Simulation summary

formula; system; functional; remark; mean adsorption energy per H atom relative to gaseous ½ H₂, negative if exothermic [eV]
layer of atomic H on the Mo/Si-terminated tetragonal MoSi2(110) surface; 9.3 H atoms/nm²; BEEF-vdW on rescaled rev-vdW-DF2 geometries; "the same calculation in rev-vdW-DF2 missed its lab check on pure metals; metastable, as a structure with two adatoms bonded lies lower"; -0.13
a layer of atomic H on the TiN(100) surface; 9.8 H atoms/nm²; r2SCAN+rVV10 on rescaled rev-vdW-DF2 geometries; "the same calculation in rev-vdW-DF2 missed its lab check on pure metals; metastable, as a structure with two adatoms bonded lies lower"; 0.29